Computed values

WTiSiGe (No. 25), substitutional Ta impurity at the W site (Ta_W), on 1 of 8 sublattice sites by r2SCAN meta-GGA => near-Fermi-level density of states (DOS, window half-width ≈ 0.4 eV) 0.424 states/eV per atom
Cd5Se2Te3 (No. 119) by r2SCAN+D4 (remark: doubtful: it includes the strain energy of another functional's geometry) => heat of formation -0.61 eV per atom
TiPtSi (No. 62), (010) surface, d_slab = 9.4 Å by DFT (PBEsol) => vacuum work function 4.75 eV
Si3C2Ge (No. 119) by r2SCAN meta-GGA => heat of formation 0.14 eV per atom
In2Al2As3P (No. 42), neutral P on the Al site (P_Al), vs. pure elements, 40 atoms/cell by DFT (PBE) => defect formation energy 2.56 eV
TiTaSi2 (No. 187), (010) surface, d_slab = 4.4 Å by r2SCAN meta-GGA => vacuum work function 3.46 eV
D024 HfPd3, (0001) surface, d_slab = 7.0 Å by r2SCAN meta-GGA (remark: doubtful: it includes the strain energy of another functional's geometry) => surface formation energy 1.79 J m-2
Ga3AlAs4 (Amm2), Si substituting for Al, 1 in 4 by revPBE+D3(BJ) => computed widest gap in the density of states around EF 0.374 eV, computed HOMO-LUMO gap 0.000 eV; vs expt.: Ga0.75Al0.25As (alloy, F-43m): band gap 1.81 eV (film, 300 K, direct, reflectivity)
CoCuAl2 (No. 123) by MACE-MPA-0 (machine-learned potential) (remark: without LO-TO splitting) => top zone-centre optical mode 346 1/cm
Mg4SSe3 (No. 160), (11-20) surface, d_slab = 10.3 Å by SCAN => ionization potential (IP) 6.45 eV
WMo2S6, neutral W on the Mo site (W_Mo) in a sheet, 36 atoms/cell by DFT-LDA => ionization potential (IP) 6.16 eV
marcasite iron ditelluride (No. 58), (001) surface, d_slab = 5.8 Å by SevenNet-0 (machine-learned potential) => surface formation energy 0.79 J m-2
TiTaSi4 (No. 5), substitutional Zr impurity at the Ti site (Zr_Ti), on 1 of 5 sublattice sites by r2SCAN meta-GGA => substitutional energy 0.00 eV
SnMoS2Se2 (No. 6), freestanding sheet, thickness 1 layer by r2SCAN+rVV10 => heat of formation -0.31 eV per atom
KNaLi2Te2 (No. 51), (110) surface, d_slab = 4.6 Å by PBE+D3(BJ) => ionization potential (IP) 3.93 eV
Ti2AlC MAX phase, substitutional Ga impurity at the Al site (Ga_Al), on 1 of 8 sublattice sites by DFT (PBE) => a 3.069 Å, c-axis lattice parameter 13.71 Å, mean dopant–neighbour distance over the 12 closest atoms 2.974 Å, change in cell volume per atom -0.149 %
K6BiSbS8 (No. 8) by DFT (PBE) => heat of formation -0.85 eV per atom
HfSn3O8 (No. 111) by DFT-LDA (remark: doubtful: it includes the strain energy of another functional's geometry) => heat of formation -2.35 eV per atom
NbW3S7Se (No. 6), neutral S monovacancy (V_S) (site 7 of 7), 24 atoms/cell by GFN1-xTB (tight binding) => near-Fermi-level density of states (DOS, window half-width ≈ 0.4 eV) 0.210 states/eV per atom
HfCoPt6 (No. 123), substitutional Au impurity at the Co site (Au_Co), on 1 of 4 sublattice sites by DFT (PBEsol) => a 3.934 Å, c-axis lattice parameter 7.842 Å, mean dopant–neighbour distance over the 12 closest atoms 2.798 Å, change in cell volume per atom 1.157 %
Ti2CO (No. 166), (11-20) surface, d_slab = 7.5 Å by DFT-LDA => computed E_gap 0.00 eV
Pb2SeTe (No. 166), (11-20) surface, d_slab = 8.8 Å by DFT (PBE) => CBM depth below vacuum 3.76 eV
rocksalt scandium monosulphide, (001) surface, d_slab = 12.9 Å by r2SCAN meta-GGA (remark: doubtful: it includes the strain energy of another functional's geometry) => surface formation energy 0.53 J m-2
WMoTe4 (No. 12), freestanding sheet, thickness 1 layer by DFT-LDA => CBM depth below vacuum 3.85 eV